Relaxed structures from a DFT study of an O vacancy near the interface of orthorhombic HfO2(100) on amorphous SiO2

They can include metastable forms and reference structures, such as a clean host or a free molecule. Learned potentials proposed many of the starting structures, and made any amorphous part.

A periodic cell (Hf50O173Si37, charge +2), relaxed in r2SCAN:
260
Lattice="11.2608 0 0 0.0512 11.2991 0 0 0 25.829" pbc="T T T"
O 6.665 1.066 0.033
O 9.213 1.839 0.097
O 2.85 5.984 0.121
O 4.905 7.634 0.232
O 0.326 6.751 0.294
O 7.216 8.842 0.273
O 2.442 10.911 0.343
O 4.829 4.147 0.376
Hf 9.031 4.077 0.892
Hf 2.351 1.824 0.97
Hf 1.055 4.954 0.983
Hf 11.235 8.578 1.146
Hf 3.552 9.314 1.119
Hf 6.774 10.716 1.194
Hf 5.859 2.773 1.288
Hf 4.6 5.857 1.287
Hf 10.361 0.618 1.359
Hf 8.18 7.36 1.371
O 8.717 10.693 1.701
O 4.192 1.588 1.764
O 10.827 3.629 1.789
O 6.542 6.165 1.833
O 1.836 8.41 1.854
O 0.899 1.069 2.413
O 7.636 3.305 2.372
O 1.974 3.367 2.435
O 5.311 10.039 2.374
O 8.841 5.563 2.534
O 9.876 7.889 2.509
O 3.143 5.546 2.607
O 4.125 7.862 2.649
O 10.96 10.186 2.622
O 6.436 1.016 2.664
O 0.678 6.079 2.914
O 5.252 4.012 2.974
O 7.47 8.568 2.999
O 2.995 10.656 2.977
O 9.715 1.601 3.056
Hf 4.581 0.503 3.579
Hf 0.213 2.817 3.589
Hf 7.01 5.081 3.604
Hf 2.388 7.277 3.599
Hf 9.207 9.646 3.67
Hf 5.622 8.538 3.948
Hf 1.222 10.822 3.939
Hf 7.885 1.795 3.982
Hf 3.389 4.042 3.985
Hf 10.226 6.268 3.985
O 3.455 1.943 4.433
O 5.77 6.475 4.449
O 10.263 4.201 4.488
O 1.211 8.732 4.463
O 8.017 11.033 4.489
O 0.469 1.266 4.986
O 7.235 3.541 5.014
O 9.496 8.065 5.017
O 5.009 10.301 5
O 2.707 5.783 5.075
O 1.637 3.515 5.199
O 8.403 5.793 5.176
O 3.888 8.032 5.232
O 10.639 10.327 5.216
O 6.107 1.281 5.268
O 9.091 2 5.723
O 4.619 4.226 5.693
O 0.141 6.494 5.696
O 6.876 8.774 5.686
O 2.418 11.023 5.686
Hf 2.265 1.773 6.243
Hf 4.525 6.303 6.243
Hf 11.291 8.587 6.227
Hf 6.786 10.843 6.248
Hf 9.031 4.057 6.255
Hf 10.288 0.615 6.574
Hf 5.797 2.853 6.63
Hf 1.319 5.092 6.622
Hf 8.055 7.38 6.562
Hf 3.605 9.626 6.587
O 10.854 3.938 7.143
O 6.367 6.185 7.084
O 1.868 8.507 7.111
O 8.604 10.769 7.131
O 4.073 1.716 7.174
O 0.797 1.117 7.566
O 3.107 5.624 7.646
O 9.828 7.916 7.608
O 7.573 3.411 7.678
O 5.367 10.188 7.652
O 8.72 5.646 7.806
O 4.229 7.927 7.827
O 10.964 10.155 7.783
O 6.46 1.139 7.922
O 1.941 3.364 7.911
O 0.727 6.224 8.32
O 7.465 8.504 8.328
O 3.033 10.762 8.344
O 9.701 1.721 8.401
O 5.204 3.928 8.398
Hf 2.46 7.371 8.831
Hf 9.15 9.694 8.834
Hf 4.686 0.622 8.934
Hf 0.141 2.865 8.915
Hf 6.889 5.184 8.873
Hf 1.184 10.799 9.107
Hf 10.14 6.388 9.154
Hf 7.859 1.905 9.305
Hf 3.383 4.002 9.316
Hf 5.645 8.656 9.26
O 5.643 6.572 9.654
O 1.194 8.726 9.652
O 10.27 4.33 9.827
O 8.168 11.188 9.907
O 3.478 1.935 9.959
O 0.573 1.221 10.094
O 2.685 5.792 10.212
O 9.536 8.133 10.205
O 10.626 10.34 10.315
O 5.022 10.404 10.298
O 7.241 3.688 10.372
O 8.353 5.939 10.364
O 3.817 8.147 10.49
O 6.116 1.43 10.572
O 1.576 3.505 10.626
O 6.927 8.912 10.945
O 4.607 4.279 11.022
O 11.262 6.561 11.003
O 2.221 10.836 11.048
O 9.069 2.184 11.121
Hf 4.412 6.356 11.403
Hf 0.068 8.66 11.403
Hf 2.129 1.558 11.498
Hf 8.97 4.248 11.475
Hf 9.952 0.424 11.642
Hf 6.704 10.929 11.632
Hf 1.176 5.219 11.826
Hf 8.178 7.516 11.8
Hf 5.865 3.039 12.079
O 6.335 6.321 12.119
Hf 3.441 9.548 12.12
O 1.845 8.295 12.242
O 10.772 3.958 12.516
O 8.437 11.03 12.544
O 0.255 1.461 12.609
O 2.957 5.788 12.777
O 3.454 0.938 12.916
O 9.824 8.159 12.856
O 10.945 10.265 12.89
O 8.736 5.784 12.955
O 6.076 1.256 13.081
O 4.58 7.718 13.097
O 5.18 10.338 13.079
O 7.426 3.788 13.197
O 1.829 3.235 13.319
Si 0.208 2.837 13.447
O 4.481 3.377 13.537
Si 6.05 7.193 13.53
O 7.239 8.249 13.505
O 0.769 5.854 13.747
Si 4.789 0.507 13.761
Si 10.275 9.253 13.998
O 2.628 9.804 13.989
Si 7.785 5.134 14.13
Si 2.26 6.1 14.285
Si 3.133 3.475 14.393
O 6.442 5.991 14.584
O 0.298 8.671 14.778
O 10.793 2.615 14.855
O 2.88 4.877 15.144
O 2.553 7.428 15.127
Si 1.869 8.894 15.094
O 9.181 9.636 15.122
O 4.771 0.672 15.382
O 2.887 2.34 15.514
O 8.662 4.985 15.47
O 0.338 0.316 15.931
Si 10.947 1.757 16.233
Si 4.155 1.833 16.384
O 9.455 7.38 16.378
O 5.13 3.146 16.521
Si 9.221 8.971 16.628
O 1.87 9.582 16.571
Si 9.387 5.798 16.693
O 9.481 1.494 16.868
O 10.809 5.079 16.992
Si 0.622 10.485 17.092
O 0.568 2.681 17.221
O 7.543 3.124 17.431
O 10.516 9.633 17.362
O 7.856 9.236 17.5
Si 6.058 3.64 17.765
O 3.746 1.385 17.895
Si 8.724 2.262 18.086
Si 11.149 3.891 18.06
O 6.107 5.23 18.135
O 8.641 5.63 18.097
O 0.929 0.007 18.441
O 9.83 3.239 18.766
Si 7.352 5.87 19.007
Si 7.17 8.995 18.981
O 8.057 1.234 19.135
O 5.528 2.85 19.062
O 0.897 4.398 19.188
O 5.552 9.147 19.241
O 7.378 7.44 19.346
Si 4.284 1.879 19.369
O 1.442 6.955 19.642
Si 0.442 10.956 19.926
O 0.604 9.373 20.046
O 7.881 10.031 20.013
O 10.12 0.039 20.086
Si 8.544 0.166 20.25
O 4.804 0.608 20.203
Si 1.322 5.474 20.283
O 3.288 2.664 20.408
O 7.481 5.072 20.404
O 3.153 8.83 20.468
Si 1.633 8.273 20.563
Si 4.765 8.85 20.646
O 2.777 5.153 20.89
O 1.201 0.446 21.064
O 5.174 4.215 21.315
O 5.235 7.454 21.336
Si 3.619 3.904 21.435
O 0.276 5.517 21.535
O 8.276 0.751 21.744
Si 6.68 4.578 21.711
Si 4.804 0.234 21.782
O 5.167 9.957 21.77
O 1.116 7.935 22.072
O 7.441 3.265 22.274
O 3.385 0.501 22.467
Si 1.793 0.655 22.531
O 5.869 1.121 22.617
Si 7.382 1.703 22.698
Si 0.48 6.589 22.737
O 6.549 5.754 22.83
Si 5.506 6.993 22.864
O 3.334 3.727 23.032
O 1.415 2.106 23.154
O 4.108 6.664 23.611
O 10.373 6.708 23.595
O 1.285 10.861 23.61
O 6.191 8.184 23.746
O 1.618 6.153 23.791
Si 2.5 2.874 24.112
Si 2.82 6.9 24.58
O 3.358 1.808 24.98
Si 7.819 1.929 25.039
O 2.617 8.416 25.14
Si 10.141 6.406 25.183
Si 5.844 8.653 25.228
Si 1.135 11.055 25.19
O 1.835 3.564 25.486
O 10.63 4.763 25.48
O 7.365 3.415 25.581
O 5.156 10.079 25.593
O 0.58 1.224 25.714
O 8.595 5.863 25.755
O 9.635 7.951 25.782
O 11.142 10.217 25.811

A periodic cell (Hf50O173Si37, charge +2), relaxed in r2SCAN:
260
Lattice="11.2608 0 0 0.0512 11.2991 0 0 0 25.829" pbc="T T T"
O 2.937 6.102 0.002
O 5.085 4.464 0.092
O 0.538 6.982 0.147
O 9.723 8.069 0.107
O 8.673 0.745 0.228
O 4.988 7.801 0.233
O 11.248 10.109 0.218
O 7.301 8.982 0.306
O 2.465 11.089 0.269
Hf 9.252 4.337 0.703
Hf 5.358 2.776 0.945
Hf 1.208 5.186 0.945
Hf 2.152 1.879 1.001
Hf 3.608 9.428 1.046
Hf 6.877 10.951 1.036
O 7.56 3.123 1.208
Hf 4.625 5.989 1.232
Hf 8.172 7.451 1.392
Hf 0.044 8.456 1.408
Hf 10.281 0.374 1.486
O 10.932 3.823 1.727
O 6.547 6.258 1.786
O 3.965 1.642 1.885
O 1.97 8.56 1.871
O 8.613 10.486 2.02
O 5.447 10.145 2.301
O 0.842 1.041 2.444
O 6.418 1.179 2.516
O 1.961 3.354 2.494
O 8.776 5.498 2.516
O 3.04 5.58 2.463
O 4.192 7.9 2.614
O 9.796 7.858 2.63
O 5.219 4.111 2.76
O 0.63 6.367 2.777
O 10.911 10.149 2.781
O 9.629 1.737 2.907
O 3.042 10.695 3.018
O 7.453 8.39 3.145
Hf 0.185 2.841 3.547
Hf 4.612 0.558 3.572
Hf 6.912 5.223 3.568
Hf 2.452 7.36 3.597
Hf 9.129 9.569 3.821
Hf 3.392 4.069 3.937
Hf 5.619 8.628 3.939
Hf 7.877 1.685 3.973
Hf 10.183 6.263 4.006
Hf 1.259 10.824 3.984
O 5.717 6.535 4.446
O 3.515 1.999 4.49
O 10.307 4.237 4.46
O 1.224 8.753 4.471
O 7.355 3.527 4.626
O 7.967 11.028 4.56
O 0.44 1.289 4.971
O 2.737 5.796 4.998
O 5.001 10.36 5.01
O 9.499 8.002 5.114
O 1.641 3.543 5.17
O 8.355 5.791 5.166
O 3.87 8.081 5.211
O 6.12 1.318 5.265
O 10.621 10.309 5.287
O 4.699 4.271 5.602
O 0.174 6.499 5.647
O 9.088 1.988 5.676
O 6.875 8.81 5.71
O 2.4 11.056 5.712
Hf 2.225 1.812 6.242
Hf 9.006 4.038 6.2
Hf 4.5 6.348 6.246
Hf 11.293 8.58 6.274
Hf 6.755 10.864 6.316
Hf 10.273 0.616 6.604
Hf 5.684 2.842 6.641
Hf 1.298 5.1 6.611
Hf 8.029 7.386 6.604
Hf 3.588 9.65 6.609
O 10.826 3.947 7.102
O 6.334 6.208 7.075
O 1.873 8.518 7.109
O 4.033 1.724 7.189
O 8.583 10.79 7.168
O 7.495 3.423 7.532
O 0.777 1.127 7.565
O 3.085 5.634 7.607
O 9.825 7.915 7.638
O 5.336 10.189 7.658
O 8.694 5.635 7.791
O 4.217 7.932 7.82
O 10.946 10.166 7.816
O 6.422 1.141 7.942
O 1.921 3.373 7.891
O 0.71 6.228 8.301
O 7.453 8.507 8.335
O 9.668 1.756 8.378
O 5.157 3.929 8.385
O 3.014 10.765 8.368
Hf 2.449 7.385 8.848
Hf 0.128 2.869 8.914
Hf 6.865 5.179 8.855
Hf 9.141 9.69 8.873
Hf 4.664 0.617 8.975
Hf 1.169 10.78 9.143
Hf 10.117 6.385 9.158
Hf 7.845 1.883 9.316
Hf 3.348 4.001 9.344
Hf 5.63 8.651 9.291
O 1.17 8.721 9.635
O 5.63 6.55 9.653
O 10.228 4.32 9.786
O 8.169 11.205 9.925
O 3.451 1.938 9.967
O 0.558 1.221 10.086
O 2.674 5.799 10.213
O 9.515 8.129 10.218
O 7.232 3.676 10.316
O 10.611 10.336 10.341
O 5.071 10.412 10.255
O 8.321 5.941 10.354
O 3.821 8.145 10.505
O 6.096 1.433 10.607
O 1.545 3.525 10.602
O 6.923 8.909 10.947
O 4.584 4.267 11.028
O 11.221 6.535 10.982
O 9.06 2.186 11.115
O 2.201 10.811 11.112
Hf 8.957 4.249 11.446
Hf 4.402 6.365 11.416
Hf 0.085 8.629 11.414
Hf 2.11 1.545 11.506
Hf 9.921 0.411 11.667
Hf 6.656 10.911 11.665
Hf 1.182 5.26 11.842
Hf 8.173 7.526 11.822
Hf 5.842 3.028 12.098
O 6.318 6.326 12.13
O 1.769 8.203 12.291
Hf 3.295 9.458 12.3
O 10.767 3.988 12.477
O 0.244 1.488 12.607
O 8.399 11.034 12.556
O 2.959 5.808 12.804
O 3.427 1.031 12.943
O 8.732 5.778 12.94
O 9.845 8.152 12.869
O 10.944 10.289 12.906
O 6.034 1.259 13.129
O 4.566 7.712 13.144
O 5.116 10.351 13.067
O 7.429 3.778 13.17
O 1.85 3.292 13.261
Si 0.232 2.888 13.399
Si 6.05 7.191 13.55
O 7.24 8.236 13.52
O 4.516 3.448 13.578
Si 4.728 0.505 13.774
O 0.756 5.859 13.762
Si 10.296 9.26 13.994
Si 7.784 5.121 14.107
O 2.679 9.869 14.168
Si 2.236 6.153 14.305
Si 3.132 3.543 14.365
O 6.452 5.971 14.592
O 10.905 2.705 14.846
O 0.289 8.732 14.851
O 9.159 9.603 15.095
O 2.864 4.92 15.156
O 2.505 7.462 15.196
Si 1.859 8.957 15.207
O 4.683 0.649 15.407
O 8.689 4.94 15.435
O 2.854 2.399 15.477
O 0.39 0.34 15.931
Si 11.053 1.811 16.183
Si 4.051 1.812 16.376
O 9.444 7.339 16.441
Si 9.196 8.942 16.583
O 9.547 1.562 16.723
O 5.107 3.031 16.654
Si 9.382 5.743 16.674
O 1.779 9.6 16.727
O 10.815 5.074 17.034
O 0.638 2.718 17.222
Si 0.525 10.543 17.15
O 7.785 9.181 17.393
O 10.409 9.685 17.386
O 7.527 2.913 17.576
O 3.516 1.421 17.877
Si 6.042 3.383 17.919
Si 8.843 2.145 18.041
O 8.574 5.436 18.026
Si 11.177 3.881 18.08
O 6.058 4.952 18.353
O 0.586 0.226 18.474
O 9.88 3.152 18.774
Si 7.16 8.845 18.853
O 8.386 0.939 19.017
Si 7.359 5.709 19.006
O 5.543 2.445 19.174
O 7.355 7.294 19.187
O 5.566 9.03 19.174
O 0.863 4.394 19.261
Si 4.076 1.756 19.37
O 1.46 6.958 19.602
O 1.126 9.552 19.787
O 7.921 9.797 19.936
Si 0.502 11.002 20
O 4.229 0.335 20.117
Si 8.701 11.169 20.177
Si 1.304 5.509 20.31
O 3.297 2.681 20.476
O 7.596 5.071 20.484
Si 1.755 8.278 20.486
O 10.231 10.911 20.487
O 3.337 8.545 20.609
Si 4.928 8.698 20.637
O 2.761 5.172 20.918
O 1.172 0.579 21.158
O 5.205 4.29 21.23
Si 3.648 3.958 21.45
O 5.561 7.394 21.358
O 8.043 0.627 21.538
O 0.274 5.652 21.562
Si 4.537 0.014 21.665
Si 6.683 4.639 21.728
O 5.327 9.904 21.673
O 0.972 8.153 21.901
Si 6.995 1.7 21.95
O 5.538 1.213 22.232
O 7.353 3.189 22.227
O 3.271 0.032 22.612
Si 1.752 0.574 22.666
Si 0.483 6.815 22.689
O 6.601 5.683 22.949
Si 5.658 7.019 22.936
O 3.466 3.804 23.064
O 1.755 2.014 23.389
O 4.207 6.816 23.579
O 10.407 6.994 23.576
O 1.715 6.461 23.65
O 1.016 10.873 23.676
O 6.377 8.207 23.786
Si 2.759 2.975 24.257
Si 2.902 7.116 24.536
O 8.824 3.116 24.899
O 2.796 8.633 25.082
Si 10.249 6.657 25.164
Si 5.962 8.777 25.224
O 3.734 2.155 25.27
Si 1.043 11.05 25.272
O 10.803 5.051 25.409
O 6.428 1.478 25.511
O 1.858 3.602 25.523
O 5.32 10.248 25.487
Si 7.918 2.123 25.719
O 8.651 6.049 25.658
O 0.374 1.197 25.783

A periodic cell (Hf50O173Si37, charge +1, net moment 1 μB), relaxed in r2SCAN:
260
Lattice="11.2608 0 0 0.0512 11.2991 0 0 0 25.829" pbc="T T T"
O 5.083 4.477 0.091
O 0.539 6.996 0.146
O 9.723 8.082 0.098
O 8.667 0.75 0.226
O 4.994 7.812 0.235
O 11.253 10.124 0.211
O 7.301 8.995 0.31
O 2.469 11.099 0.276
Hf 9.26 4.334 0.693
Hf 5.36 2.781 0.924
Hf 1.213 5.199 0.927
Hf 2.158 1.888 0.996
Hf 3.614 9.435 1.028
Hf 6.88 10.97 1.018
O 7.547 3.143 1.166
Hf 4.625 6.001 1.219
Hf 8.173 7.46 1.382
Hf 0.045 8.473 1.396
Hf 10.28 0.387 1.472
O 10.94 3.837 1.731
O 6.546 6.269 1.784
O 3.97 1.653 1.889
O 1.968 8.575 1.872
O 8.616 10.5 2.019
O 5.454 10.161 2.307
O 0.84 1.053 2.444
O 6.426 1.193 2.52
O 1.969 3.359 2.5
O 8.774 5.507 2.524
O 3.042 5.592 2.455
O 4.193 7.914 2.613
O 9.799 7.868 2.62
O 5.221 4.123 2.764
O 0.633 6.376 2.782
O 10.912 10.162 2.777
O 9.629 1.753 2.901
O 3.043 10.711 3.027
O 7.457 8.398 3.145
Hf 0.189 2.852 3.539
Hf 4.617 0.569 3.565
Hf 6.91 5.232 3.56
Hf 2.45 7.371 3.586
Hf 9.13 9.579 3.81
Hf 3.397 4.079 3.928
Hf 5.62 8.642 3.931
Hf 7.88 1.69 3.965
Hf 10.183 6.271 3.996
Hf 1.26 10.835 3.978
O 5.721 6.548 4.446
O 3.522 2.011 4.497
O 10.311 4.247 4.462
O 1.224 8.763 4.473
O 7.364 3.534 4.618
O 7.971 11.036 4.562
O 0.442 1.299 4.97
O 2.741 5.805 4.992
O 5.003 10.371 5.012
O 9.501 8.009 5.108
O 1.643 3.552 5.171
O 8.356 5.798 5.17
O 3.871 8.092 5.209
O 6.126 1.327 5.268
O 10.619 10.317 5.286
O 4.703 4.282 5.603
O 0.174 6.508 5.647
O 9.092 1.996 5.676
O 6.876 8.819 5.711
O 2.398 11.065 5.715
Hf 2.226 1.82 6.237
Hf 9.007 4.045 6.193
Hf 4.502 6.359 6.239
Hf 11.293 8.588 6.267
Hf 6.757 10.872 6.313
Hf 10.274 0.623 6.6
Hf 5.682 2.85 6.638
Hf 1.299 5.108 6.604
Hf 8.03 7.393 6.598
Hf 3.589 9.659 6.604
O 10.826 3.956 7.102
O 6.334 6.218 7.075
O 1.872 8.527 7.109
O 4.033 1.731 7.192
O 8.583 10.8 7.171
O 7.493 3.432 7.526
O 0.776 1.136 7.562
O 3.083 5.644 7.602
O 9.824 7.922 7.636
O 5.336 10.198 7.658
O 8.693 5.643 7.794
O 4.216 7.941 7.818
O 10.945 10.173 7.816
O 6.423 1.149 7.945
O 1.922 3.381 7.889
O 0.709 6.233 8.301
O 7.454 8.516 8.334
O 9.667 1.764 8.379
O 5.157 3.938 8.383
O 3.013 10.771 8.369
Hf 2.447 7.393 8.844
Hf 0.128 2.877 8.911
Hf 6.865 5.184 8.852
Hf 9.141 9.695 8.872
Hf 4.663 0.625 8.973
Hf 1.168 10.785 9.142
Hf 10.116 6.39 9.158
Hf 7.847 1.888 9.317
Hf 3.347 4.008 9.34
Hf 5.63 8.657 9.288
O 1.164 8.724 9.634
O 5.631 6.558 9.65
O 10.226 4.324 9.788
O 8.171 11.21 9.928
O 3.452 1.946 9.966
O 0.56 1.228 10.08
O 2.672 5.806 10.209
O 9.513 8.133 10.217
O 7.234 3.679 10.312
O 10.611 10.343 10.345
O 5.069 10.418 10.254
O 8.321 5.944 10.358
O 3.818 8.151 10.498
O 6.094 1.436 10.607
O 1.544 3.531 10.598
O 6.921 8.914 10.947
O 4.585 4.275 11.021
O 11.218 6.538 10.984
O 9.056 2.189 11.12
O 2.195 10.815 11.108
Hf 4.399 6.371 11.412
Hf 0.079 8.634 11.418
Hf 2.107 1.551 11.503
Hf 8.954 4.252 11.452
Hf 9.913 0.411 11.673
Hf 6.649 10.915 11.668
Hf 1.18 5.263 11.843
Hf 8.169 7.527 11.825
Hf 5.836 3.03 12.099
O 6.314 6.331 12.126
O 1.768 8.205 12.282
Hf 3.29 9.465 12.299
O 10.766 3.989 12.478
O 0.243 1.49 12.599
O 8.389 11.041 12.561
O 2.958 5.813 12.8
O 3.422 1.027 12.933
O 9.841 8.15 12.869
O 10.927 10.287 12.915
O 8.725 5.777 12.95
O 6.023 1.261 13.13
O 4.562 7.718 13.137
O 5.113 10.352 13.066
O 7.422 3.78 13.167
O 1.847 3.297 13.255
Si 0.23 2.886 13.401
Si 6.044 7.192 13.548
O 7.234 8.239 13.518
O 4.506 3.453 13.564
Si 4.718 0.504 13.778
O 0.758 5.864 13.76
Si 10.289 9.25 14.008
Si 7.775 5.118 14.119
O 2.672 9.872 14.16
Si 2.238 6.158 14.304
Si 3.129 3.543 14.365
O 6.439 5.971 14.586
O 10.903 2.694 14.842
O 0.294 8.716 14.839
O 9.155 9.572 15.112
O 2.866 4.923 15.15
O 2.512 7.468 15.189
Si 1.857 8.962 15.209
O 4.658 0.638 15.405
O 2.847 2.396 15.463
O 8.661 4.923 15.453
O 0.354 0.326 15.937
Si 11.025 1.803 16.191
Si 4.035 1.809 16.383
O 9.428 7.306 16.45
O 5.117 3.016 16.61
Si 9.191 8.911 16.608
O 9.512 1.59 16.708
Si 9.364 5.712 16.704
O 1.779 9.611 16.719
O 10.801 5.039 17.035
O 0.627 2.699 17.222
Si 0.513 10.536 17.164
O 7.794 9.162 17.422
O 10.427 9.635 17.385
O 7.493 2.832 17.665
O 3.459 1.419 17.863
Si 6.015 3.382 17.912
Si 8.837 2.082 18.087
Si 11.157 3.85 18.094
O 8.581 5.394 18.063
O 6.069 4.957 18.316
O 0.549 0.216 18.485
O 9.875 3.114 18.793
Si 7.179 8.825 18.896
O 8.52 0.804 19.006
Si 7.355 5.677 19.044
O 5.398 2.523 19.132
O 7.378 7.265 19.195
O 5.576 9.002 19.177
O 0.85 4.373 19.265
Si 4.005 1.755 19.377
O 1.421 6.94 19.579
O 1.248 9.57 19.752
O 7.93 9.754 19.989
Si 0.513 10.965 20.012
O 4.206 0.336 20.107
Si 1.297 5.495 20.304
Si 8.737 11.119 20.277
O 3.24 2.672 20.509
O 7.568 5.034 20.514
Si 1.772 8.253 20.458
O 10.273 10.747 20.518
O 3.358 8.421 20.605
Si 4.935 8.68 20.642
O 2.758 5.174 20.904
O 1.167 0.574 21.159
O 5.195 4.3 21.262
O 5.605 7.391 21.36
Si 7.014 1.78 21.542
Si 3.646 3.959 21.451
O 8.148 0.599 21.608
O 0.276 5.646 21.566
Si 4.604 0.06 21.663
O 5.282 9.887 21.669
Si 6.7 4.557 21.796
O 0.95 8.159 21.859
O 5.64 1.175 22.202
O 7.326 3.163 22.371
O 3.308 0.077 22.6
Si 1.785 0.576 22.651
Si 0.479 6.829 22.668
Si 5.685 7.006 22.928
O 6.607 5.671 22.974
O 3.427 3.837 23.072
O 1.747 2.007 23.406
O 1.714 6.5 23.638
O 4.221 6.838 23.575
O 10.41 7.005 23.57
O 1.055 10.866 23.671
O 6.395 8.198 23.793
Si 2.751 2.98 24.25
Si 2.915 7.13 24.517
O 8.89 3.108 24.919
O 2.803 8.642 25.088
Si 10.251 6.667 25.154
Si 5.968 8.784 25.214
O 3.729 2.173 25.28
Si 1.054 11.062 25.259
O 10.811 5.064 25.405
O 6.423 1.468 25.527
O 1.854 3.608 25.529
O 5.314 10.248 25.495
Si 7.918 2.127 25.675
O 8.658 6.055 25.662
O 0.38 1.205 25.781
O 2.937 6.115 25.818
